| Compound | Space group | System | Method | Remark | Result | expt. |
|---|---|---|---|---|---|---|
| sobolevskite (PdBi) | - | constrained to the PdTe lattice | WC | - | density of states within about 0.2 eV of the Fermi level 0.435 states/eV per atom; mean Fermi velocity 8.801 10⁵ m/s | - |
| HfWN | #156 | - | MACE-MPA-0 (machine-learned potential) | without LO-TO splitting | highest zone-center phonon 398 cm-1 | - |
| Zn2SeTe | #115 | - | DFT (PBEsol) | without LO-TO splitting | highest zone-center phonon 195 cm-1 | - |
| LuNi2 Laves phase | Fd-3m | - | PET-OMAD-S (machine-learned potential) | - | shear modulus (Hill average) 57.23 GPa; Young's modulus (Hill average) 150.2 GPa; elastic constant C11 192.1 GPa; elastic constant C12 103.8 GPa; elastic constant C44 68.09 GPa; Poisson's ratio (Hill average) 0.312 | - |
| molybdenum | - | - | DFT (PBEsol) | - | Poisson's ratio (Hill average) 0.304; longitudinal speed of sound in a polycrystal 6.582 km/s; transverse speed of sound in a polycrystal 3.491 km/s; elastic Debye temperature 467.4 K | Poisson's ratio = 0.32 (bcc, 298 K), longitudinal speed of sound = 6475 m/s (293 K), transverse speed of sound = 3350 m/s (bcc), Debye temperature = 460 K (bcc) |
| AuIn2 | #225 | +1% isotropic strain within the (111) plane | DFT (r2SCAN) | doubtful | energy relative to the unstrained cell 0.821 meV/atom | - |
| NaAlSi | P4/nmm | - | DFT (LDA) | - | theoretical band gap 0.00 eV | band gap = 0 eV (a metal, no gap) |
| gallium(III) arsenide | - | +1.5% isotropic strain within the (111) plane | MS2 | - | energy relative to the unstrained cell 5.460 meV/atom; mean in-plane stress, positive in tension 2.384 GPa | - |